Calculated properties

Formula, Space group, Case, Functional, Remark, Result
GeCl2F3I, Cmce, -, HSE06+D3, doubtful: it relaxed to a cell whose proportions differ from the given one's by over 8%, V/N 24.7 Å3/atom
Fe2Si8As3P5, P1, "P1 ordering, 47% unlike pairs", GGA-PBEsol, -, heat of formation -0.27 eV atom⁻¹
Ir4Sb4TeS3, R3, -, DFT-LDA, -, hole eff. mass (directional harmonic avg.) 0.410 m0
C18H16Cl2N4Pd, P-1, at 1.5 GPa, HSE06+D3, -, calculated smallest valence-to-conduction band gap at the same k-point 4.239 eV